DFT results

formula	system	functional	remark	E(+3/+2) − EV, with EV of GaN [eV]	thermodynamic transition level (+3/+2), energy below the conduction band edge of GaN [eV]	E(+3/+2) − EV, with EV of Al0.5Ga0.5N [eV]	thermodynamic transition level (+3/+2), energy below the conduction band edge of Al0.5Ga0.5N [eV]
V_Al near the interface of coherently strained Al0.5Ga0.5N on GaN(0001)	6.0 Å from interface 2 into the Al0.5Ga0.5N facing the N-polar (000-1) face of GaN, bonded to 4 N	HSE	one site in one model; a metastable level; the defect moves or rebonds away from this site; not converged with the cell's size; this method missed its lab check	0.89	2.32	1.36	2.79